Computed values

Formula	Symmetry	Functional	Result
HfNiRu2B	P4/mmm	r²SCAN	magnetisation μ0M 0.17 T; spin polarization at EF -68 %
Na3MoF6	P2_1/c	r²SCAN+U	magnetisation μ0M 0.27 T
Rb2RhCl4F2	C2/m	r²SCAN+rVV10	magnetisation μ0M 0.054 T
PuP4O12	P-1	r²SCAN	magnetisation μ0M 0.21 T
NaAmNb4O12	I4/mmm	r²SCAN	magnetisation μ0M 0.29 T
Li2Co3F8	C2/m	r²SCAN+U	magnetisation μ0M 0.70 T
NaMnP2O7	P2_1	r²SCAN+U	magnetisation μ0M 0.35 T
ordered FeRh2Ga0.5Al0.5	P4/mmm	r²SCAN	magnetisation μ0M 0.97 T; spin polarization at EF -75 %
EuV2O6(IO3)	Pbcm	r²SCAN	magnetisation μ0M 0.39 T
Rb3TlCe3Se8	R-3m	r²SCAN+rVV10	magnetisation μ0M 0.040 T; spin polarization at EF 95 %
Eu2BiS4	Pnma	r²SCAN	magnetisation μ0M 0.88 T; spin polarization at EF 100 %
Rb2LiNiF6	I4/mmm	r²SCAN+U	magnetisation μ0M 0.086 T
Ta2VRu	Fm-3m	r²SCAN	magnetisation μ0M 0.15 T; spin polarization at EF -78 %
FeNiRhPd	Pmmm	r²SCAN	magnetisation μ0M 1.21 T; spin polarization at EF -26 %
Y12Ni6Au	Im-3	r²SCAN	magnetisation μ0M 0.080 T; spin polarization at EF -22 %
Rh2FeIn	Fm-3m	r²SCAN	magnetisation μ0M 0.88 T; spin polarization at EF -62 %
Ce2EuS2F4	I4/mmm	r²SCAN	magnetisation μ0M 0.65 T; spin polarization at EF 95 %
Sr3NiScO6	C2/c	r²SCAN+U	magnetisation μ0M 0.080 T
MnTiSe4	C2/m	r²SCAN+rVV10	magnetisation μ0M 0.27 T; spin polarization at EF 67 %
MoZnSn4	I4/mcm	r²SCAN	magnetisation μ0M 0.033 T; spin polarization at EF 1 %
Sc2ZrZn2	Cmcm	r²SCAN	magnetisation μ0M 0.029 T; spin polarization at EF 4 %
K3MoF7	Cm	r²SCAN+U	magnetisation μ0M 0.12 T
Ag2PdF7	C2/c	r²SCAN	magnetisation μ0M 0.076 T
Cs3Ag2InF9	P-3m1	r²SCAN	magnetisation μ0M 0.043 T; spin polarization at EF -100 %